{"compound": "vacancy-ordered double perovskite rubidium hexaiodoplatinate(IV)", "method": "r2SCAN+rVV10", "Bader partial charge averaged over Rb sites [e]": 0.85, "Bader partial charge averaged over Pt sites [e]": 0.14, "Bader partial charge averaged over I sites [e]": -0.31}
{"compound": "KHg2AlBr4", "space_group": "P1, no. 1", "method": "r2SCAN+rVV10", "Bader partial charge averaged over K sites [e]": 0.86, "Bader partial charge averaged over Hg sites [e]": -0.02, "Bader partial charge averaged over Al sites [e]": 2.36, "Bader partial charge averaged over Br sites [e]": -0.80}
{"compound": "AgPu2S4", "space_group": "Fd-3m", "method": "r2SCAN+rVV10", "Bader partial charge averaged over Ag sites [e]": 0.53, "Bader partial charge averaged over Pu sites [e]": 1.91, "Bader partial charge averaged over S sites [e]": -1.09}
{"compound": "Ba4AuGa", "space_group": "P4/mmm", "method": "r2SCAN+rVV10", "Bader partial charge averaged over Ba sites [e]": 0.81, "Bader partial charge averaged over Au sites [e]": -1.66, "Bader partial charge averaged over Ga sites [e]": -1.56}
{"compound": "C14H15NO2S", "space_group": "P-1, no. 2", "method": "r2SCAN+rVV10", "Bader partial charge averaged over C sites [e]": -0.02, "Bader partial charge averaged over H sites [e]": 0.09, "Bader partial charge averaged over O sites [e]": -1.40, "Bader partial charge averaged over N sites [e]": -1.40, "Bader partial charge averaged over S sites [e]": 3.17}
{"compound": "BaCaAgZn", "space_group": "Amm2, no. 38", "method": "DFT (r2SCAN)", "Bader partial charge averaged over Ba sites [e]": 1.07, "Bader partial charge averaged over Ca sites [e]": 1.27, "Bader partial charge averaged over Ag sites [e]": -1.38, "Bader partial charge averaged over Zn sites [e]": -0.96}
{"compound": "KSnVSe4", "space_group": "Pm", "method": "r2SCAN+rVV10", "Bader partial charge averaged over K sites [e]": 0.82, "Bader partial charge averaged over Sn sites [e]": 1.37, "Bader partial charge averaged over V sites [e]": 1.45, "Bader partial charge averaged over Se sites [e]": -0.91}
{"compound": "Sr5Ni2Bi", "space_group": "I4/mcm", "method": "DFT (r2SCAN)", "Bader partial charge averaged over Sr sites [e]": 1.15, "Bader partial charge averaged over Ni sites [e]": -1.79, "Bader partial charge averaged over Bi sites [e]": -2.20}
{"compound": "Fr2LiSbAt6", "space_group": "Fm-3m", "method": "r2SCAN+rVV10", "Bader partial charge averaged over Fr sites [e]": 0.83, "Bader partial charge averaged over Li sites [e]": 0.90, "Bader partial charge averaged over Sb sites [e]": 0.86, "Bader partial charge averaged over At sites [e]": -0.57}
{"compound": "sodium metaantimonate (NaSbO3)", "space_group": "Fd-3m, no. 227", "method": "DFT (r2SCAN)", "Bader partial charge averaged over Na sites [e]": 0.90, "Bader partial charge averaged over Sb sites [e]": 3.12, "Bader partial charge averaged over O sites [e]": -1.34}
{"compound": "ScPd2Au6", "space_group": "C2/m, no. 12", "method": "DFT (r2SCAN)", "Bader partial charge averaged over Sc sites [e]": 1.73, "Bader partial charge averaged over Pd sites [e]": -0.15, "Bader partial charge averaged over Au sites [e]": -0.24}
{"compound": "Ir2GaAl3", "space_group": "Pmc2_1, no. 26", "method": "DFT (r2SCAN)", "Bader partial charge averaged over Ir sites [e]": -3.25, "Bader partial charge averaged over Ga sites [e]": 0.41, "Bader partial charge averaged over Al sites [e]": 2.03}
{"compound": "Sc2Ti2BiSb", "space_group": "I4mm", "method": "DFT (r2SCAN)", "Bader partial charge averaged over Sc sites [e]": 1.41, "Bader partial charge averaged over Ti sites [e]": 0.57, "Bader partial charge averaged over Bi sites [e]": -1.92, "Bader partial charge averaged over Sb sites [e]": -2.04}
{"compound": "Cs2CuAs", "space_group": "Cmcm, no. 63", "method": "r2SCAN+rVV10", "Bader partial charge averaged over Cs sites [e]": 0.68, "Bader partial charge averaged over Cu sites [e]": -0.13, "Bader partial charge averaged over As sites [e]": -1.23}
{"compound": "Mg5ZnGa4", "space_group": "P4/mmm, no. 123", "method": "DFT (r2SCAN)", "Bader partial charge averaged over Mg sites [e]": 1.54, "Bader partial charge averaged over Zn sites [e]": -1.57, "Bader partial charge averaged over Ga sites [e]": -1.54}
{"compound": "La8SiP3Cl4", "space_group": "R-3m, no. 166", "method": "r2SCAN+rVV10", "Bader partial charge averaged over La sites [e]": 1.47, "Bader partial charge averaged over Si sites [e]": -2.00, "Bader partial charge averaged over P sites [e]": -1.94, "Bader partial charge averaged over Cl sites [e]": -0.97}
{"compound": "SrMg6Cu6", "space_group": "Immm, no. 71", "method": "DFT (r2SCAN)", "Bader partial charge averaged over Sr sites [e]": 1.20, "Bader partial charge averaged over Mg sites [e]": 1.34, "Bader partial charge averaged over Cu sites [e]": -1.54}
{"compound": "D022 vanadium trialuminide", "method": "DFT (r2SCAN)", "Bader partial charge averaged over V sites [e]": -0.04, "Bader partial charge averaged over Al sites [e]": 0.01}
{"compound": "ZrTiAs", "space_group": "I4/mmm, no. 139", "method": "DFT (r2SCAN)", "Bader partial charge averaged over Zr sites [e]": 1.24, "Bader partial charge averaged over Ti sites [e]": 0.71, "Bader partial charge averaged over As sites [e]": -1.95}
{"compound": "Ca2Ga", "space_group": "Pnma, no. 62", "method": "DFT (r2SCAN)", "Bader partial charge averaged over Ca sites [e]": 1.25, "Bader partial charge averaged over Ga sites [e]": -2.49}
{"compound": "FeV(PO4)2", "space_group": "P1, no. 1", "method": "r2SCAN+U", "Bader partial charge averaged over Fe sites [e]": 2.04, "Bader partial charge averaged over V sites [e]": 2.07, "Bader partial charge averaged over P sites [e]": 3.90, "Bader partial charge averaged over O sites [e]": -1.49}
{"compound": "BaTiGe3O9", "space_group": "P-6c2", "method": "DFT (r2SCAN)", "Bader partial charge averaged over Ba sites [e]": 1.72, "Bader partial charge averaged over Ti sites [e]": 2.43, "Bader partial charge averaged over Ge sites [e]": 2.50, "Bader partial charge averaged over O sites [e]": -1.29}
{"compound": "Tl2CoI4", "space_group": "P21/m", "method": "r2SCAN+U+rVV10", "Bader partial charge averaged over Tl sites [e]": 0.63, "Bader partial charge averaged over Co sites [e]": 0.87, "Bader partial charge averaged over I sites [e]": -0.53}
{"compound": "HfZrMnRh", "space_group": "F-43m, no. 216", "method": "DFT (r2SCAN)", "Bader partial charge averaged over Hf sites [e]": 1.39, "Bader partial charge averaged over Zr sites [e]": 1.45, "Bader partial charge averaged over Mn sites [e]": -0.88, "Bader partial charge averaged over Rh sites [e]": -1.96}
{"compound": "CsKSiTe2S", "space_group": "P-1", "method": "r2SCAN+rVV10", "Bader partial charge averaged over Cs sites [e]": 0.79, "Bader partial charge averaged over K sites [e]": 0.81, "Bader partial charge averaged over Si sites [e]": 1.69, "Bader partial charge averaged over Te sites [e]": -0.94, "Bader partial charge averaged over S sites [e]": -1.42}
{"compound": "C12H8CuN4O2", "space_group": "P2_1, no. 4", "method": "r2SCAN+rVV10", "Bader partial charge averaged over Cu sites [e]": 1.18, "Bader partial charge averaged over C sites [e]": 0.21, "Bader partial charge averaged over O sites [e]": -1.22, "Bader partial charge averaged over N sites [e]": -0.48, "Bader partial charge averaged over H sites [e]": 0.08}
{"compound": "Sc4RhCu2Al", "space_group": "R-3m", "method": "DFT (r2SCAN)", "Bader partial charge averaged over Sc sites [e]": 1.47, "Bader partial charge averaged over Rh sites [e]": -2.22, "Bader partial charge averaged over Cu sites [e]": -1.28, "Bader partial charge averaged over Al sites [e]": -1.11}
{"compound": "Sc2ZrCo", "space_group": "Cmcm", "method": "DFT (r2SCAN)", "Bader partial charge averaged over Sc sites [e]": 1.27, "Bader partial charge averaged over Zr sites [e]": -0.08, "Bader partial charge averaged over Co sites [e]": -2.46}
{"compound": "Co(SO4)2", "space_group": "P1, no. 1", "method": "r2SCAN+U", "Bader partial charge averaged over Co sites [e]": 1.88, "Bader partial charge averaged over S sites [e]": 4.10, "Bader partial charge averaged over O sites [e]": -1.26}
{"compound": "TiMnB3", "space_group": "Cmcm", "method": "DFT (r2SCAN)", "Bader partial charge averaged over Ti sites [e]": 1.55, "Bader partial charge averaged over Mn sites [e]": 0.70, "Bader partial charge averaged over B sites [e]": -0.75}
{"compound": "Y2MnHfO6", "space_group": "P2_1/c, no. 14", "method": "r2SCAN+U", "Bader partial charge averaged over Y sites [e]": 2.23, "Bader partial charge averaged over Mn sites [e]": 1.52, "Bader partial charge averaged over Hf sites [e]": 2.64, "Bader partial charge averaged over O sites [e]": -1.44}
{"compound": "Rh3Ge2", "space_group": "Cmcm, no. 63", "method": "DFT (r2SCAN)", "Bader partial charge averaged over Rh sites [e]": -0.30, "Bader partial charge averaged over Ge sites [e]": 0.46}